We ran SevenNet-l3i5 (machine-learned potential) on Ba2AgMg [Amm2, No. 38] and found that its modulus of rigidity (Hill average) is 7.93 GPa, its Young's modulus (Voigt–Reuss–Hill average) is 17.66 GPa, its νH is 0.113, its longitudinal sound speed in the polycrystalline material is 2.152 km/s, its polycrystalline shear wave velocity is 1.421 km/s and its ΘD (elastic) is 132.2 K. We ran DFT (LDA) on CaSn2S3 [I4/mmm, No. 139] (+1.5% uniaxial strain along [100]) and found that its E_strain is 1.141 meV per atom and its uniaxial stress (tension positive) is 1.168 GPa. When Li4IrCu [I422, No. 97] is calculated with DFT-HSE06, the calculated VBM–CBM gap is 0.0 eV. When BaSrW2O8 [I-4, No. 82] is calculated with DFT (LDA), the modulus of rigidity (Hill average) is 30.08 GPa, the Young's modulus (Voigt–Reuss–Hill average) is 79.99 GPa, the maximum zone-centre phonon frequency ω_max of the modelled cell is 935.1 cm⁻¹, the mixing energy relative to BaWO4 and SrWO4 in the I41/a structure is 9.840 meV per atom, the νH is 0.330 and the longitudinal sound speed in the polycrystalline material is 4.199 km/s. When Zn4InGaO7 [P63/mmc, No. 194] (+2% uniaxial strain along [1-100]) is calculated with DFT-r2SCAN, the lowest Γ-point phonon frequency excluding acoustic modes (imaginary reported as negative) is 24.57 cm⁻¹, the ⟨ε∞⟩ is 4.166 and the orientationally averaged refractive index in the long-wavelength limit is 2.041. We ran MACE-MPA-0+D3(BJ) (machine-learned potential) on Te2P2Se [R-3m, No. 166] and found that its lowest Γ-point phonon frequency excluding acoustic modes (imaginary reported as negative) is 60.18 cm⁻¹. When CsK4Cl5 [Immm, No. 71] is calculated with r2SCAN+D4, the me* is 0.45 m0. When BaPtZn [P63/mmc, No. 194] is calculated with DFT-HSE06, the lowest Γ-point phonon frequency excluding acoustic modes (imaginary reported as negative) is 48.61 cm⁻¹. We ran DFT-PBEsol on TlZnRhI6 [P312] and found that its C13 is 12.92 GPa, its C33 is 17.93 GPa, its C44 is 8.97 GPa, its νH is 0.311, its longitudinal sound speed in the polycrystalline material is 2.256 km/s and its polycrystalline shear wave velocity is 1.183 km/s. We ran DFT-PBEsol on K3O4Cl [I4/mmm, No. 139] and found that its formation enthalpy is -1.1 eV atom⁻¹. When Ti3Mg2 [R-3m, No. 166] is calculated with DFT-PBEsol, the magnetization M is 0.4 μ_B/atom. We ran DFT-HSE06 on CrAl [Cmcm, No. 63] (remark: doubtful: it relaxed to a cell whose proportions differ from the given one's by over 8%) and found that its formation enthalpy is 0.1 eV atom⁻¹. When LuSi2NbO8 [I-4m2, No. 119] is calculated with PET-OMat-S (machine-learned potential), the C44 is 93.65 GPa, the νH is 0.294, the longitudinal sound speed in the polycrystalline material is 7.600 km/s, the polycrystalline shear wave velocity is 4.102 km/s and the ΘD (elastic) is 610.9 K. We ran mBEEF on CsKNa2Te2 [P4mm, No. 99] (+2.4% biaxial strain in the (110) plane, other dimensions held) and found that its E_strain is 4.077 meV per atom and its half-trace of the in-plane stress tensor (compression negative) is 0.759 GPa. When Hg6S3Se2Te [R3m] is calculated with PET-OMat-S (machine-learned potential) (remark: without LO-TO splitting), the highest-frequency Γ mode without LO–TO splitting is 255 cm⁻¹. When Cu2ZnI4 [P-42m, No. 111] is calculated with DFT (LDA) (remark: doubtful), the me* is 0.22 m0.